First-principles data

Q: What does DFT-HSE06 give for interstitial-type H defect near the boundary of non-crystalline HfO₂ on non-crystalline SiO₂ (depth of 0.5 Å in amorphous SiO₂ from interface 2, 1 O neighbor(s) in charge state +1, 1 Si neighbor(s) in charge state -1) (remark: one site in one model; one charge is only metastable; the H stays a proton, with its electrons on the stack's own atoms; this method missed its lab check)?
A: The Fermi level above the amorphous HfO₂ VBM at which charge states +1 and 0 have equal formation energy is 5.59 eV, the trap level (+1/0) below EC of a-HfO₂ is -0.03 eV, the Fermi level above the amorphous SiO₂ VBM at which charge states +1 and 0 have equal formation energy is 6.06 eV and the trap level (+1/0) below EC of a-SiO₂ is 1.41 eV.

Q: What does TASK give for oxygen vacancy near the a-HfO₂/a-Al₂O₃ interface (z = 3.1 Å into a-Al₂O₃ (z = 0 at interface 2), bonding neighbors: 3 Al) (remark: one site in one model; a metastable level in HSE06; the defect moves or rebonds away from this site; not converged with the cell's size; a lower structure may be missing; the same calculation in HSE06 missed its lab check)?
A: The Fermi level above the amorphous HfO₂ VBM at which charge states +2 and +1 have equal formation energy is 3.89 eV.